ordered BaHf0.5Zr0.25Ti0.25S3 (space group I4mm, #107) | GGA-PBEsol (remark: doubtful: the cell and its end members may not have kept one structure) | energy of mixing from Ba2HfTiS6 and Ba2HfZrS6 in the P4mm structure 4.314 meV/atom